Calculated properties

Within TPSS, BaSrTi2O6 in P4/mmm (at 1.5 GPa) is found to have a calculated band gap of 2.00 eV. In the lab, Ba0.5Sr0.5TiO3 (alloy, Pm-3m) shows an optical gap of 3.05 eV (film, spin-coated at 5500 rpm on Si(100), annealed 850 C, reflectance Tauc plot).